First-principles data

Formula  System  Functional  Remark  Result
clean m-HfO2(-111)  Cl atom (bonded to Cl, and to Hf of the surface) of intact adsorbed Cl2, coverage 0.76 per nm²  r²SCAN on r²SCAN+rVV10 geometries  at best metastable, as a reacted form is lower  atoms-in-molecules (AIM) charge on Cl in the ground state -0.04 e
0.5 ML O(3-fold hollow)/Mo(110)-(2×1)  Cl atom (bonded to 3 Mo of the surface) of the adsorbed product of the step MoO2Cl2 → MoO2Cl* + Cl*, coverage 0.89 per nm²  r²SCAN on r²SCAN+rVV10 geometries  the product may have lower forms  atoms-in-molecules (AIM) charge on Cl in the ground state -0.53 e; q_Bader(Cl) with the core hole (hole charge included) -0.02 e; screening electrons gained by the adsorbate with the core hole (Bader count, which overstates charge transfer) 0.55